Simulation summary

formula; space group; system; method; net magnetization [Bohr magnetons per atom]; expt.
FeCo₃; I4/mmm, No. 139; -; DFT (PBEsol); 1.82; -
IrCo₃Si₂; Pmc2₁, No. 26; -; DFT (r2SCAN); 0.40; -
Cs₂IrClBr₅; I4mm, No. 107; (100) facet, film thickness 11.0 Å; r2SCAN+D3(BJ)-ATM; 0.11; -
Sc₂Co₃Al; -; (10-10)-oriented film, slab thickness of about 9 Å, surface indexed in the ordered cell; hybrid DFT (HSE06); 0.65; -
FeRhNi₂; I4/mmm, No. 139; (100) facet, film thickness 3.6 Å; PBEsol+SOC; 1.34; -
Cs₂MnCl₆; Fm-3m, No. 225; (110) facet, film thickness 10.7 Å; WC; 0.33; -
PrCo₂Si₂; I4/mmm, No. 139; -; DFT (r2SCAN); 0.46; -
CuZrF₆ (copper(II) hexafluorozirconate); C2/m, No. 12; (001) facet, film thickness 4.1 Å; DFT (r2SCAN); 0.12; -
Ni₈Cu₃; C2/m, No. 12; (100) facet, film thickness 7.5 Å; DFT (r2SCAN); 0.50; -
La₃Cu₂Sn₂; Immm, No. 71; (100) facet, film thickness 4.4 Å; DFT (PBEsol); 0.08; -
MoSn₂O₆; P4₂/mnm, No. 136; (001) facet, film thickness 14.6 Å; hybrid DFT (HSE06); 0.07; -
hexagonal iron monogermanide; -; -; DFT (PBEsol); 0.63; FeGe (B20, P213): saturation moment per atom 0.5 μB (bulk, field-saturated helimagnet)